1. α-PdCl2(110), ligand transfer Cl* + Zn(C2H5)2 → C2H5* + ZnCl(C2H5), which hands C2H5 to a top Pd atom (originally bonded to 4 Cl), 1.55 nm² cell: RPBE//r²SCAN+rVV10 (remark: r2SCAN+rVV10 missed its lab check on barriers) activation barrier relative to the adsorbed state 0.41 eV, transition state energy with respect to the separated reactants 0.88 eV, reverse activation energy from the adsorbed products 1.03 eV, max_(i<j) (E$_{j}$ − E$_{i}$) along the reaction path, including desorption 0.88 eV
2. interstitial H atom in the vicinity of the a-HfO$_{2}$/a-SiO$_{2}$ interface, 0.1 Å into the amorphous HfO2 from interface 1, bonded to 1 O at charge +1, bonded to 1 Si at charge -1: HSE06 (remark: one site in one model; includes a wider rearrangement of the stack; the H stays a proton, with its electrons on the stack's own atoms; not converged with the cell's size; this method missed its lab check) effective correlation energy U_eff at charge state 0 -2.78 eV
3. a shorted capacitor of polar (Pca21) Hf0.5Zr0.5O2 (001) between N-ended MoN(0001) electrodes, 8 cation planes thick, ordered alloy, NiAs-type MoN strained to fit the film, abrupt single-domain model, polarization counted from cubic fluorite: LDA on r²SCAN+rVV10 geometries (remark: the same calculation in r2SCAN+rVV10 missed its lab check; the electrode is strained by up to 8.1%; an electrode reconstructed; includes any change in the interface's bonding) change in the interfacial barrier E$_{C}$ − E$_{F}$ on ferroelectric switching (P away from minus toward the electrode) -0.66 eV
4. hydroxylated anatase TiO$_{2}$(001) surface (4.7 terminal OH/nm²), Br atom (in Br2HOTi; bonded to Ti; one of 2 alike) of the adsorbed product of the step O-TiBr3* + H2O → O-TiBr2(OH)* + HBr (earlier: TiBr4 binds at O-H and loses Br as HBr), coverage 0.78 per nm²: r²SCAN on r²SCAN+rVV10 geometries (remark: the real surface's full reconstruction is left out; the product may have lower forms) Q$_{Bader}$ of Br (ground state) -0.51 e, Bader charge of Br with the core hole (hole charge included) 0.14 e, ΔN$_{Bader}$ of the adsorbate (core-hole state minus ground state, overestimates charge transfer) 0.25
5. gallium zinc oxide (amorphous, 5 Ga per 1 Zn), Ga atom (bonded to 5 O; 3.15 Å from the defect) at an O vacancy holding two H (charge +2; as one H on metal and a hydroxyl; the missing O was bonded to 3 Ga; nearest metals Ga at 1.6 Å, Ga at 2.6 Å, Ga at 3.0 Å, Ga at 3.3 Å and Ga at 3.3 Å): LAK on r²SCAN geometries (remark: such values missed their lab check; a learned potential made the glass; the sign means little, as η is near 1) C_Q (e²qQ/h) of ⁷¹Ga 9.3 MHz
6. amorphous In-Ga-Zn-O (In:Ga:Zn = 3:2:1), O atom (bonded to 3 In and 1 Zn; 3.49 Å from the defect) at an O vacancy holding two H (charge 0; as two H on metals; the missing O was bonded to 3 In and 1 Ga; nearest metals In at 2.1 Å, Ga at 2.2 Å, In at 2.4 Å, In at 2.4 Å and Ga at 3.7 Å): r2SCAN (remark: not checked against measurements; a learned potential made the glass; with the core hole its sign may differ) O 1s binding energy shift without final-state effects, relative to the O average in the defect-free film -0.44 eV, change in the atom's initial-state O 1s binding energy on introducing the defect 0.02 eV
7. Mo (Im$\bar{3}$m), Ag_Mo + O_i defect complex, 108-site supercell, 2.11 Å apart, sharing no host neighbours, O beside 5 Mo: RPBE on rescaled r²SCAN geometries (remark: not checked against measurements; the interaction reaches far, so further shells and periodic images may matter) binding energy E$_{b}$ (positive values indicate an attractive interaction) 0.083 eV
8. hydroxylated wurtzite ZnO(0001), with 5.6 bridging OH per nm², C atom (in CHO; bonded to H and O, and to O of the surface) of reacted HCOOH (split into OH (on Zn) and CHO (on O and Zn)), coverage 0.92 per nm²: PBEsol ΔSCF on r²SCAN+rVV10 geometries (remark: not checked against measurements; the slab has an unscreened polarization field; other products may be lower; less sure, as electrons probably drifted into a level that the hole pulls down) C 1s BE relative to that of C coordinated to H and 2 O in HCOOH vapor -3.83 eV
9. S replacing Si at the (211) twin in C11b-structured MoSi$_{2}$, one solute atom per 0.85 nm²: RPBE (remark: not checked against measurements) minimum segregation energy over all sites, relative to a substitutional site in bulk MoSi$_{2}$ (negative if bound) -1.00 eV
10. indium zinc oxide (amorphous, 2 In per 1 Zn), In atom (bonded to 5 O; to 6 O without the defect; 3.03 Å from the defect) at an O vacancy holding two H (charge 0; as two H on metals; the missing O was bonded to 4 In; nearest metals In at 1.7 Å, In at 2.4 Å, In at 2.4 Å, In at 2.8 Å and Zn at 3.7 Å): r2SCAN (remark: not checked against measurements; a learned potential made the glass; includes a lasting rearrangement of the glass; with the core hole its sign may differ) In 1s binding energy shift without final-state effects, relative to the In average in the defect-free film 0.17 eV, change in the atom's initial-state In 1s binding energy on introducing the defect 0.38 eV
11. the reaction Rh(CH2CHCH2)3* → Rh(CH2CHCH2)2(CH2CHCH)* + H* on Rh(111) precovered with 7.6 CO per nm², 1.57 nm² cell: r²SCAN+rVV10//rev-vdW-DF2 (remark: the same calculation in rev-vdW-DF2 missed its lab check on clean surfaces' barriers; the slab's lower magnetic state isn't used; the clean surface's value is doubtful) change in apparent activation energy relative to the clean surface, both measured from the gas phase -0.95 eV
12. Ni3Si (Pm-3m), dissolved Co, rich limits set by the pure elements or spontaneous vacancies, ignoring other compounds: RPBE on r²SCAN geometries (remark: the same calculation in r2SCAN missed its lab check; this route is in doubt) equilibrium activation energy for diffusion by the Ni vacancy mechanism, relative to its most stable site (Ni-rich limit) 2.40 eV, Q (V_Ni mechanism, equilibrium, Si-rich, from the most stable site) 1.83 eV
13. pre-reaction complex of the gas-phase protolysis WO(CH$_{3}$O)$_{3}$Cl + CH$_{3}$OH → WO(CH$_{3}$O)$_{4}$ + HCl, singlet: r²SCAN-D4//ωB97X-D3(BJ) (remark: not checked against measurements) 298 K enthalpy referenced to the isolated reactants -60.9 kJ/mol
14. polar orthorhombic (Pca21) ZrO2 with Sc on 6.25% of the cation sites and V on 6.25% of the cation sites, stress-free, one quasi-random Zr28Sc2V2O64 cell, uniform polarization reversal through the tetragonal structure: HSE06 on r²SCAN+rVV10 geometries (remark: not checked against measurements; the path passes a structure below both polar states) polarization reversal barrier 10.6 meV per formula unit
15. α-cristobalite SiO2(101) with 4.9 OCH3 per nm², C atom (in CH3AlCl; bonded to 3 H and Al) of reacted AlMe2Cl (split into CH3AlCl (on O) and C2H6 (with CH3 from the slab, with no bond to the surface)), coverage 0.61 per nm²: HSE06 ΔSCF on r²SCAN+rVV10 geometries (remark: its lab check passed, but had no case like this; other products may be lower) binding energy E$_{b}$ of the carbon 1s level with respect to the vacuum level of the surface without adsorbates (calibrated to one measured line) 288.02 eV
16. MgO (Fm$\bar{3}$m), magnesium-site boron next to oxygen-site nitrogen (B$_{\mathrm{Mg}}$–N$_{\mathrm{O}}$), charge +1, spin 1/2, about Cs symmetry, nucleus: O with 1 B at 1.41 Å and 4 Mg at 2.16 to 2.25 Å, 2.44 Å from the atom with the most spin, mean of 2 alike: HSE06 (remark: this charge is never the stable one) PAW-sphere p spin population of the atom 0.030 electrons